First-principles data

| Compound | Case | Functional | Remark | Core-level C 1s binding-energy shift relative to C bonded to 3 H and N in gaseous Ta(NMe2)5 [eV] |
|---|---|---|---|---|
| low-cristobalite SiO₂ (101) facet terminated by single silanols at 4.9/nm² | C atom (in C6H20N4Ta; bonded to 3 H and N; one of 6 alike) of the adsorbed product of the step O-Ta(NMe2)4* + NH3 → O-Ta(NH2)(NMe2)3* + HNMe2 (earlier: Ta(NMe2)5 binds at O-H and loses NMe2 as HNMe2), surface coverage 0.61 nm⁻² | PBEsol ΔSCF on r²SCAN+rVV10 geometries | not checked against measurements; the product may have lower forms | 0.73 |